DFT results

r²SCAN + SOC run on β-strontium carbodiimide finished: valence spin splitting = 0.00 meV, valence spin splitting coefficient α = 0.00 eV Å, conduction spin splitting = 0.00 meV, conduction spin splitting coefficient α = 0.00 eV Å
r²SCAN + SOC run on Cs₅GeAs₃ [Pnma] finished: valence spin splitting = 0.00 meV, valence spin splitting coefficient α = 0.00 eV Å, conduction spin splitting = 0.00 meV, conduction spin splitting coefficient α = 0.00 eV Å
r²SCAN + SOC run on CH₈AsN₃O₄ [P2₁/c] finished: valence spin splitting = 0.00 meV, valence spin splitting coefficient α = 0.00 eV Å, conduction spin splitting = 0.00 meV, conduction spin splitting coefficient α = 0.00 eV Å
r²SCAN + SOC run on CsRb₂AsF₆ [P2₁/c] finished: valence spin splitting = 0.00 meV, valence spin splitting coefficient α = 0.00 eV Å, conduction spin splitting = 0.00 meV, conduction spin splitting coefficient α = 0.00 eV Å
r²SCAN + SOC run on Cs₃AlTi₂O₇ [C2/c] finished: valence spin splitting = 0.00 meV, valence spin splitting coefficient α = 0.00 eV Å, conduction spin splitting = 0.00 meV, conduction spin splitting coefficient α = 0.00 eV Å
r²SCAN + SOC run on Li₄MgGe₂S₇ [Cc] finished: valence spin splitting = 0.00 meV, conduction spin splitting = 3 meV
r²SCAN + SOC run on AgGe₂AsSe₆ [C2/c] finished: valence spin splitting = 0.00 meV, valence spin splitting coefficient α = 0.00 eV Å, conduction spin splitting = 0.00 meV, conduction spin splitting coefficient α = 0.00 eV Å
r²SCAN + SOC run on bis(guanidinium) hexafluorosilicate [C2/m] finished: valence spin splitting = 0.00 meV, valence spin splitting coefficient α = 0.00 eV Å, conduction spin splitting = 0.00 meV, conduction spin splitting coefficient α = 0.00 eV Å
r²SCAN + SOC run on C₅H₁₁NO₅ [Cc] finished: valence spin splitting = 0.00 meV, conduction spin splitting = 1 meV
r²SCAN + SOC run on C₁₃H₈ClF₂NO [P1̄] finished: valence spin splitting = 0.00 meV, valence spin splitting coefficient α = 0.00 eV Å, conduction spin splitting = 0.00 meV, conduction spin splitting coefficient α = 0.00 eV Å
r²SCAN + SOC run on Zn₃AsI₃ [Pm] finished: valence spin splitting = 6 meV, valence spin splitting coefficient α = 0.36 eV Å, conduction spin splitting = 3 meV, conduction spin splitting coefficient α = 0.26 eV Å
r²SCAN + SOC run on C₁₅H₁₃N₃O₅ [P1̄] finished: valence spin splitting = 0.00 meV, valence spin splitting coefficient α = 0.00 eV Å, conduction spin splitting = 0.00 meV, conduction spin splitting coefficient α = 0.00 eV Å